DFT results

PBEsol+DMFT run on YMo5 in P4/mmm finished: largest lasting moment of a d shell in the paramagnet = 0.125 μB, largest instantaneous moment of a d shell = 1.792 μB, mass enhancement of the quasiparticles = 1.108
r2SCAN+SOC run on ZrAuPb in P-6m2 finished: formation energy = -0.22 eV per atom
SG4 run on CsKSe in P42/mmc, fixed CsKS cell finished: theoretical smallest direct gap = 2.069 eV
MACE-MPA-0 (machine-learned potential) run on MnRu2Bi in Immm finished: volume = 16.0 Å³ per atom
GGA-PBEsol run on Ta3V3N4 in P4mm finished: lowest optical phonon at the zone centre (negative if imaginary) = 63.92 cm⁻¹, resistivity from phonons at 300 K (in the basal plane) = 25.15 μΩ cm, resistivity from phonons at 300 K (along c) = 62.13 μΩ cm, electron-phonon coupling constant λ = 0.564, electrons' mean free path at 300 K = 4.641 nm
HSE run on ordered Cu3In0.5Al0.5 in P-6m2 finished: density of states within about 0.2 eV of the Fermi level = 0.278 states/eV per atom
GGA-PBEsol run on Ti2VMoN4 in P-6m2 finished: theoretical band gap = 0.00 eV
r²SCAN run on HfAlC2 in P4/mmm, +2.4% strain along the [001] axis, no transverse cell relaxation finished: mean distance to the nearest neighbour = 2.263 Å, shortest distance from C to its first shell of neighbours = 2.263 Å, longest distance from C to its first shell of neighbours = 2.282 Å
DFT-LDA run on ordered Ba0.5Ca0.5Se in P63/mmc finished: formation energy = -2.16 eV per atom
GGA-PBEsol run on Zr3SiSe in Cmcm, +2.4% (001) biaxial strain, out-of-plane dimension fixed finished: lowest optical phonon at the zone centre (negative if imaginary) = 73.92 cm⁻¹
r²SCAN run on Sc6AlN7 in I4/mmm finished: lowest optical phonon at the zone centre (negative if imaginary) = -133.8 cm⁻¹
PET-OMat-S (machine-learned potential) run on In5B2Sb7 in I-4m2 finished: shear modulus (Hill average) = 21.52 GPa, Young's modulus (Hill average) = 56.02 GPa, elastic constant C11 = 74.23 GPa, elastic constant C12 = 27.95 GPa, elastic constant C13 = 36.29 GPa, elastic constant C33 = 74.20 GPa